Simulation summary

1. InGaZnO4 in a low-density amorphous state at 5.24 g/cm³, Zn atom (bonded to 4 O at 1.95 to 2.08 Å), defect-free, quenched sample 7: r²SCAN with semicore states (remark: such values missed their lab check; a learned potential made the glass) ⁶⁷Zn quadrupolar coupling constant C_Q 15.6 MHz